Relaxed structures from a DFT study of Ni on Ga's site at the Ga core of the 30° Shockley partial in GaAs (F-43m)

They can include metastable forms and reference structures, such as a clean host or a free molecule. Learned potentials proposed many of the starting structures, and made any amorphous part.

The defect in the dipole's cell (As288Ga287Ni, charge +1), relaxed in r2SCAN:
576
Lattice="21.4436 -19.6645 0.9696 20.3312 19.6645 -0.8532 0 0 16.0337" pbc="T T T"
As 12.493 9.411 -0.358
Ga 28.725 10.214 -0.29
As 17.194 6.137 -0.181
Ga 26.456 6.935 -0.197
As 19.487 9.398 -0.167
As 26.426 9.385 -0.209
Ga 14.826 10.22 -0.237
Ga 21.804 10.209 -0.16
As 14.852 12.685 -0.218
Ga 24.114 13.477 -0.157
As 21.913 2.852 -0.06
Ga 17.26 3.685 -0.111
Ga 24.218 3.671 -0.082
As 24.151 6.122 -0.144
Ga 19.515 6.945 -0.148
As 21.804 12.663 -0.131
Ga 17.185 13.493 -0.144
As 24.136 15.931 -0.086
As 17.249 15.95 -0.065
Ga 19.582 16.779 -0.035
As 12.97 -0.458 0.143
As 19.726 -0.415 0.075
As 26.797 -0.397 0.094
Ga 15.215 0.414 0.058
Ga 22.029 0.4 0.062
Ga 12.988 -2.92 0.287
Ga 26.882 -2.849 0.265
As 29.294 -6.928 0.411
As 31.631 -3.558 0.424
Ga 10.73 -6.31 0.465
Ga 31.615 -6.053 0.512
As 10.758 -3.9 0.472
As 8.394 -7.016 0.59
Ga 6.101 -2.905 0.712
Ga 33.984 -2.777 0.809
As 6.14 -0.43 0.853
Ga 3.902 0.443 0.956
As 41.228 -0.422 1.084
As 34.159 -0.296 1.135
Ga 38.941 0.42 1.139
As 4.222 2.885 1.195
Ga 6.584 3.686 1.263
As 6.638 6.145 1.368
Ga 34.492 3.735 1.48
As 34.53 6.181 1.524
Ga 8.983 6.93 1.559
Ga 11.327 10.254 1.621
As 11.428 2.808 1.683
As 32.255 2.812 1.729
As 13.688 6.133 1.724
Ga 29.912 6.982 1.666
As 29.895 9.423 1.69
As 9.582 -0.625 1.76
Ga 13.743 3.675 1.802
As 27.621 6.133 1.799
Ga 16.015 6.95 1.808
As 15.998 9.409 1.781
As 22.96 9.389 1.841
Ga 18.325 10.217 1.834
Ga 25.27 10.2 1.803
As 25.262 12.651 1.829
As 18.432 2.858 1.918
As 25.379 2.855 1.927
Ga 20.744 3.672 1.93
Ga 27.673 3.679 1.866
As 20.678 6.125 1.866
Ga 22.99 6.937 1.859
As 18.338 12.674 1.863
Ga 20.659 13.488 1.883
Ga 23.026 16.774 1.947
Ga 25.52 0.403 2.033
As 20.709 15.945 1.962
As 16.278 -0.416 2.119
As 23.22 -0.42 2.064
Ga 11.765 0.394 2.075
Ga 18.576 0.409 2.078
As 18.744 -16.782 2.186
Ga 21.055 -15.951 2.16
As 21.115 -13.496 2.243
As 21.045 -3.685 2.198
Ga 16.41 -2.869 2.22
Ga 23.358 -2.871 2.204
As 30.226 -0.292 2.215
Ga 16.506 -12.676 2.3
Ga 23.435 -12.678 2.257
As 16.503 -10.225 2.329
As 23.458 -10.219 2.289
Ga 18.814 -9.407 2.287
Ga 25.784 -9.403 2.336
As 18.79 -6.954 2.274
As 25.781 -6.941 2.316
Ga 14.157 -6.162 2.349
Ga 21.103 -6.138 2.261
As 14.117 -3.707 2.306
As 28.085 -3.642 2.31
Ni 32.328 0.549 2.316
Ga 28.11 -6.114 2.391
Ga 9.557 -3.015 2.403
Ga 30.421 -2.779 2.396
As 30.449 -10.257 2.489
Ga 11.877 -9.447 2.459
As 11.863 -7.004 2.49
As 32.788 -6.93 2.541
Ga 7.235 -6.208 2.609
Ga 35.124 -6.133 2.734
As 7.252 -3.763 2.662
Ga 7.493 0.412 2.741
As 35.176 -3.662 2.801
Ga 37.534 -2.876 2.909
As 2.832 -0.425 2.966
Ga 0.549 0.423 3.022
As 37.742 -0.418 3.102
Ga 35.456 0.43 3.13
As 7.798 2.826 3.255
As 35.647 2.884 3.436
Ga 33.379 6.979 3.547
Ga 10.171 3.585 3.61
As 10.165 6.072 3.596
Ga 31.068 3.796 3.652
As 31.058 6.224 3.66
Ga 12.493 6.932 3.703
As 12.493 9.409 3.652
Ga 28.738 10.213 3.715
As 14.927 2.854 3.85
As 17.189 6.129 3.829
Ga 26.461 6.948 3.807
As 19.488 9.397 3.841
As 26.431 9.397 3.798
Ga 14.821 10.231 3.769
Ga 21.806 10.211 3.849
As 14.838 12.701 3.787
As 21.914 2.854 3.946
As 28.812 2.865 3.873
Ga 17.253 3.673 3.902
Ga 24.215 3.671 3.924
As 24.157 6.124 3.862
Ga 19.511 6.941 3.862
As 21.816 12.668 3.876
Ga 17.174 13.498 3.865
Ga 24.13 13.485 3.851
As 24.181 15.944 3.919
As 17.226 15.956 3.947
Ga 19.558 16.779 3.975
As 19.766 -0.418 4.074
As 26.575 -0.436 4.098
Ga 15.057 0.409 4.092
Ga 22.061 0.403 4.059
Ga 28.828 0.393 4.082
As 22.189 -16.781 4.16
Ga 17.609 -15.95 4.211
Ga 24.518 -15.952 4.176
As 17.577 -3.692 4.221
As 24.527 -3.696 4.234
Ga 19.879 -2.87 4.193
As 12.733 -0.438 4.198
As 17.649 -13.497 4.289
As 24.586 -13.497 4.265
Ga 19.959 -12.677 4.256
Ga 26.918 -12.686 4.332
As 19.969 -10.223 4.289
Ga 15.35 -9.418 4.345
Ga 22.286 -9.409 4.289
As 15.327 -6.969 4.337
As 22.266 -6.956 4.275
Ga 17.631 -6.145 4.28
Ga 24.585 -6.148 4.303
Ga 12.941 -2.888 4.299
Ga 26.844 -2.877 4.275
As 13.048 -10.249 4.43
As 26.95 -10.224 4.355
As 29.293 -6.938 4.421
As 31.652 -3.612 4.439
Ga 29.282 -9.412 4.466
Ga 10.672 -6.148 4.482
Ga 31.623 -6.092 4.519
As 10.638 -3.668 4.495
As 8.386 -7.002 4.598
Ga 6.171 -2.907 4.715
Ga 34.013 -2.847 4.81
As 6.416 -0.442 4.811
Ga 32.072 0.65 4.84
Ga 4.091 0.415 4.928
As 34.259 -0.396 5.116
As 41.13 -0.42 5.102
Ga 38.836 0.424 5.16
As 4.252 2.872 5.194
Ga 6.599 3.675 5.256
As 6.648 6.137 5.365
Ga 34.505 3.745 5.45
As 34.529 6.185 5.532
As 32.205 2.967 5.616
Ga 8.987 6.928 5.561
Ga 11.327 10.25 5.632
As 11.388 2.785 5.715
As 13.677 6.116 5.738
Ga 29.908 6.977 5.701
As 29.895 9.419 5.705
Ga 13.725 3.651 5.82
As 27.613 6.143 5.81
Ga 16.007 6.941 5.815
As 15.994 9.404 5.784
As 22.959 9.387 5.85
Ga 18.322 10.213 5.84
Ga 25.268 10.195 5.814
As 25.257 12.644 5.844
As 18.438 2.858 5.925
As 25.365 2.854 5.941
Ga 20.748 3.672 5.94
Ga 27.651 3.695 5.86
As 20.681 6.124 5.874
Ga 22.992 6.935 5.866
As 18.338 12.671 5.864
Ga 20.66 13.489 5.885
Ga 23.032 16.78 5.938
As 30.165 -0.378 6.019
As 20.714 15.946 5.956
As 16.303 -0.421 6.066
As 23.176 -0.426 6.101
Ga 18.594 0.408 6.052
Ga 25.457 0.403 6.093
As 18.721 -16.784 6.206
Ga 21.039 -15.953 6.175
As 21.037 -3.689 6.213
Ga 16.411 -2.874 6.213
Ga 23.348 -2.876 6.219
As 21.104 -13.499 6.253
Ga 16.502 -12.67 6.307
Ga 23.424 -12.677 6.268
As 16.502 -10.221 6.342
As 23.45 -10.222 6.298
Ga 18.812 -9.406 6.299
Ga 25.776 -9.411 6.348
As 18.786 -6.954 6.288
As 25.77 -6.953 6.323
Ga 14.162 -6.166 6.343
Ga 21.098 -6.142 6.274
As 14.12 -3.713 6.284
As 28.062 -3.672 6.312
Ga 11.629 0.383 6.273
Ga 11.877 -9.452 6.435
As 11.866 -7.01 6.431
Ga 28.097 -6.133 6.399
Ga 30.387 -2.816 6.356
As 30.45 -10.26 6.495
As 32.788 -6.939 6.559
Ga 7.23 -6.221 6.629
Ga 9.525 -3.013 6.621
As 7.227 -3.78 6.708
Ga 35.121 -6.133 6.757
As 35.162 -3.665 6.843
Ga 37.514 -2.869 6.926
As 2.862 -0.417 6.899
Ga 7.354 0.432 6.941
Ga 0.57 0.423 6.966
As 37.634 -0.403 7.139
Ga 35.319 0.465 7.249
As 9.519 -0.619 7.251
As 7.761 2.851 7.284
As 35.582 2.909 7.456
Ga 10.15 3.603 7.632
As 10.155 6.082 7.608
Ga 33.372 6.99 7.558
Ga 31.071 3.709 7.683
As 31.074 6.163 7.674
Ga 12.488 6.934 7.713
As 12.493 9.407 7.662
Ga 28.728 10.208 7.725
As 17.195 6.138 7.836
Ga 26.455 6.938 7.826
As 19.486 9.398 7.849
As 26.427 9.387 7.809
Ga 14.825 10.223 7.776
As 14.849 12.688 7.793
As 14.95 2.854 7.858
As 28.799 2.885 7.865
Ga 17.262 3.685 7.908
Ga 24.213 3.671 7.942
As 24.151 6.122 7.875
Ga 19.516 6.944 7.871
Ga 21.804 10.208 7.858
As 21.803 12.663 7.885
Ga 17.182 13.495 7.867
Ga 24.114 13.475 7.86
As 24.137 15.93 7.929
As 17.244 15.953 7.941
Ga 28.967 0.446 7.995
As 21.911 2.851 7.961
Ga 19.576 16.783 7.974
As 19.72 -0.416 8.097
As 26.68 -0.417 8.073
Ga 15.218 0.414 8.078
Ga 22.019 0.4 8.09
As 22.196 -16.784 8.158
Ga 17.571 -15.956 8.223
Ga 24.525 -15.956 8.173
As 17.561 -3.686 8.232
As 24.535 -3.689 8.241
Ga 19.865 -2.868 8.204
As 12.973 -0.458 8.162
As 17.635 -13.501 8.298
As 24.589 -13.501 8.264
Ga 19.949 -12.682 8.266
Ga 26.923 -12.697 8.333
As 19.968 -10.227 8.297
Ga 22.284 -9.41 8.3
As 15.313 -6.962 8.349
As 22.269 -6.956 8.284
Ga 17.619 -6.14 8.291
Ga 24.588 -6.144 8.311
Ga 12.989 -2.92 8.304
Ga 26.852 -2.866 8.279
As 13.029 -10.226 8.44
As 26.95 -10.234 8.361
Ga 15.338 -9.413 8.355
As 29.29 -6.942 8.43
As 31.634 -3.593 8.434
Ga 29.282 -9.416 8.473
Ga 10.732 -6.311 8.482
Ga 31.617 -6.076 8.523
As 10.759 -3.901 8.489
As 8.396 -7.02 8.605
Ga 6.102 -2.907 8.729
Ga 33.993 -2.805 8.854
As 6.14 -0.432 8.867
Ga 3.902 0.441 8.967
As 41.195 -0.417 9.08
Ga 38.896 0.418 9.124
As 34.138 -0.361 9.248
As 4.223 2.883 9.21
Ga 6.584 3.686 9.279
As 6.638 6.143 9.385
Ga 34.483 3.752 9.507
As 34.528 6.191 9.543
Ga 8.982 6.929 9.576
Ga 11.326 10.254 9.639
As 11.428 2.808 9.701
As 32.189 2.985 9.696
As 13.688 6.133 9.743
Ga 29.912 6.983 9.691
As 29.897 9.423 9.708
As 9.582 -0.627 9.778
Ga 13.743 3.676 9.82
As 27.624 6.133 9.82
Ga 16.015 6.952 9.824
As 15.997 9.411 9.796
Ga 18.323 10.218 9.849
Ga 25.272 10.199 9.824
As 25.263 12.65 9.847
As 18.436 2.86 9.938
Ga 27.676 3.68 9.898
As 20.681 6.125 9.886
Ga 22.994 6.936 9.881
As 22.962 9.389 9.86
As 18.335 12.676 9.876
Ga 20.657 13.49 9.897
As 30.034 -0.412 10.029
As 25.382 2.853 9.95
Ga 20.748 3.673 9.954
As 20.706 15.947 9.972
Ga 23.024 16.775 9.96
As 16.283 -0.414 10.14
As 23.22 -0.421 10.092
Ga 11.765 0.394 10.093
Ga 18.582 0.41 10.105
Ga 25.517 0.402 10.071
As 18.723 -16.787 10.199
Ga 21.039 -15.956 10.173
As 21.043 -3.685 10.217
Ga 16.411 -2.868 10.239
Ga 23.355 -2.872 10.226
As 21.105 -13.502 10.258
Ga 16.5 -12.667 10.319
Ga 23.427 -12.685 10.273
As 16.503 -10.219 10.346
As 23.449 -10.229 10.306
Ga 18.812 -9.404 10.304
As 18.79 -6.952 10.291
As 25.765 -6.96 10.331
Ga 21.101 -6.138 10.279
As 14.119 -3.706 10.324
As 28.048 -3.684 10.321
Ga 25.774 -9.416 10.353
Ga 14.158 -6.16 10.367
Ga 28.089 -6.14 10.406
Ga 9.557 -3.016 10.42
Ga 30.367 -2.828 10.363
Ga 32.169 0.646 10.402
As 30.448 -10.259 10.506
Ga 11.88 -9.446 10.478
As 11.864 -7.003 10.508
As 32.79 -6.933 10.56
Ga 7.238 -6.214 10.628
As 7.252 -3.767 10.679
Ga 35.131 -6.147 10.759
As 35.189 -3.689 10.831
Ga 7.492 0.411 10.757
Ga 37.544 -2.886 10.927
As 2.827 -0.424 10.971
Ga 0.542 0.424 11.018
As 37.789 -0.432 11.125
Ga 35.509 0.375 11.203
As 7.797 2.825 11.272
As 35.622 2.859 11.451
Ga 10.171 3.586 11.627
As 10.164 6.073 11.614
Ga 33.385 6.988 11.572
Ga 31.09 3.84 11.718
As 31.059 6.253 11.7
Ga 12.491 6.934 11.721
As 12.491 9.412 11.672
Ga 28.744 10.204 11.74
As 17.188 6.131 11.845
Ga 26.47 6.944 11.832
As 26.435 9.394 11.818
Ga 14.823 10.226 11.79
As 14.843 12.691 11.811
As 14.927 2.855 11.868
As 28.849 2.859 11.885
Ga 17.252 3.675 11.919
As 24.165 6.122 11.884
Ga 19.51 6.943 11.879
As 19.487 9.399 11.857
Ga 21.806 10.213 11.865
As 21.814 12.67 11.891
Ga 17.177 13.491 11.884
Ga 24.129 13.487 11.867
As 24.179 15.946 11.934
As 21.926 2.854 11.97
Ga 24.229 3.668 11.952
As 17.234 15.947 11.964
Ga 19.563 16.777 11.991
As 19.782 -0.414 12.101
As 26.643 -0.423 12.116
Ga 15.056 0.41 12.11
Ga 22.082 0.404 12.095
Ga 28.926 0.383 12.068
As 22.184 -16.781 12.169
Ga 17.582 -15.957 12.224
Ga 24.515 -15.952 12.188
As 17.582 -3.688 12.239
Ga 19.884 -2.866 12.213
As 12.732 -0.438 12.216
As 17.644 -13.501 12.303
As 24.586 -13.497 12.279
Ga 19.954 -12.68 12.272
Ga 26.918 -12.685 12.348
As 19.968 -10.224 12.305
Ga 22.284 -9.408 12.306
As 22.267 -6.954 12.292
Ga 17.635 -6.14 12.298
Ga 24.587 -6.144 12.32
As 24.534 -3.691 12.252
Ga 12.941 -2.888 12.316
Ga 26.851 -2.868 12.293
As 26.951 -10.223 12.371
Ga 15.353 -9.411 12.363
As 15.331 -6.963 12.355
As 29.298 -6.932 12.435
As 31.659 -3.578 12.434
As 13.054 -10.242 12.45
Ga 29.284 -9.406 12.482
Ga 10.673 -6.149 12.5
Ga 31.626 -6.062 12.526
As 10.638 -3.668 12.513
As 8.389 -7.008 12.619
Ga 6.169 -2.907 12.73
Ga 34.047 -2.842 12.841
As 6.411 -0.442 12.826
Ga 4.084 0.417 12.941
Ga 32.276 0.64 12.891
As 41.167 -0.424 13.116
As 34.413 -0.431 13.24
Ga 38.888 0.423 13.172
As 4.249 2.873 13.207
Ga 6.598 3.677 13.272
As 6.648 6.139 13.381
Ga 34.526 3.751 13.483
As 34.544 6.191 13.552
Ga 8.987 6.932 13.578
Ga 11.324 10.264 13.649
As 11.386 2.785 13.732
As 32.248 2.965 13.662
Ga 29.92 6.971 13.745
As 29.9 9.415 13.738
Ga 13.723 3.651 13.837
As 13.677 6.116 13.754
As 27.626 6.131 13.833
Ga 16.008 6.94 13.833
As 15.995 9.401 13.804
Ga 25.269 10.196 13.831
As 18.439 2.86 13.941
Ga 27.691 3.677 13.878
As 20.681 6.126 13.89
Ga 22.993 6.936 13.882
As 22.959 9.388 13.866
Ga 18.323 10.212 13.858
As 25.256 12.645 13.86
As 18.34 12.67 13.884
Ga 20.661 13.488 13.903
As 30.282 -0.338 14.036
As 25.395 2.853 13.966
Ga 20.749 3.674 13.956
As 20.715 15.945 13.975
Ga 23.032 16.781 13.956
As 16.303 -0.421 14.083
As 23.235 -0.416 14.131
Ga 18.595 0.41 14.069
Ga 25.541 0.403 14.128
As 18.725 -16.78 14.211
Ga 21.04 -15.95 14.185
As 21.049 -3.681 14.232
Ga 16.412 -2.873 14.23
Ga 23.363 -2.868 14.24
As 21.108 -13.496 14.268
Ga 16.511 -12.662 14.324
Ga 23.427 -12.673 14.283
As 23.454 -10.217 14.314
Ga 18.818 -9.4 14.316
As 18.793 -6.948 14.306
As 25.779 -6.944 14.339
Ga 21.106 -6.134 14.292
As 14.12 -3.712 14.301
As 28.082 -3.655 14.325
Ga 11.626 0.383 14.289
As 16.51 -10.214 14.359
Ga 25.78 -9.403 14.363
Ga 14.162 -6.165 14.36
Ga 28.106 -6.117 14.41
Ga 30.405 -2.776 14.359
As 30.45 -10.254 14.513
Ga 11.879 -9.45 14.454
As 11.867 -7.009 14.45
As 32.784 -6.918 14.575
Ga 7.229 -6.221 14.645
Ga 9.524 -3.013 14.637
As 7.226 -3.779 14.724
Ga 35.125 -6.142 14.783
As 35.178 -3.678 14.867
Ga 37.533 -2.876 14.948
As 2.87 -0.417 14.92
Ga 0.581 0.425 14.991
Ga 7.349 0.432 14.957
As 37.762 -0.42 15.173
As 9.515 -0.619 15.267
Ga 35.487 0.445 15.275
As 7.759 2.852 15.3
As 35.627 2.905 15.473
Ga 10.148 3.604 15.648
As 10.155 6.084 15.624
Ga 33.379 6.989 15.575
Ga 31.147 3.657 15.748
As 31.097 6.131 15.718
Ga 12.488 6.935 15.728
As 14.948 2.853 15.873
As 28.847 2.883 15.897
Ga 29.138 0.456 16.08
As 22.198 -16.78 16.172
Ga 24.527 -15.953 16.188
Ga 17.598 -15.947 16.24
As 17.563 -3.685 16.248
Ga 19.868 -2.866 16.219
As 17.651 -13.493 16.314
As 24.592 -13.497 16.28
Ga 19.961 -12.674 16.283
As 19.976 -10.219 16.314
Ga 22.293 -9.401 16.317
As 22.28 -6.946 16.301
Ga 17.621 -6.139 16.307
Ga 24.602 -6.13 16.328
As 24.558 -3.674 16.26
Ga 26.925 -12.692 16.35
As 26.954 -10.226 16.377
Ga 15.342 -9.414 16.372
As 15.314 -6.962 16.367
As 13.033 -10.226 16.458
Ga 29.285 -9.407 16.491
